{"formula": "Ag2CdSnTe4", "sg": "I-4", "case": "temperature: 300", "xc": "r2SCAN meta-GGA", "lattice thermal conductivity along c at 300 K by the Boltzmann equation in r2SCAN [W/(m K)]": 1.49}
{"formula": "Sb3AsO6", "sg": "P-1", "case": "(010) surface", "xc": "r²SCAN+rVV10", "ionization energy [eV]": 5.60}
{"formula": "BaBi2", "sg": "Cmcm", "xc": "GGA-PBEsol", "magnetic moment [μB per atom]": 0.00}
{"formula": "YTa2O6", "sg": "Pmc21", "case": "(111) surface", "xc": "r2SCAN meta-GGA", "surface energy [J/m²]": 1.15}
{"formula": "Na2CaTe", "sg": "I4/mmm", "xc": "r²SCAN+rVV10", "magnetic moment [μB per atom]": 0.00}
{"formula": "K3InP2", "sg": "Ibam", "xc": "HSE06 hybrid DFT", "calculated band gap [eV]": 1.64}
{"formula": "SrAcGaTiO6", "sg": "P4/nmm", "case": "(001) surface", "xc": "r2SCAN meta-GGA", "surface energy [J/m²]": 1.26}
{"formula": "2H-Ge0.5Si0.5", "xc": "DD-RSH-CAM with spin-orbit coupling", "calculated band gap [eV]": 0.81, "experimental value": "Ge0.5Si0.5 (alloy, amorphous): optical gap 1.43 eV (film, hydrogenated a-Si,Ge:H, about 50 at.% Ge, magnetron sputtered, Tauc plot)"}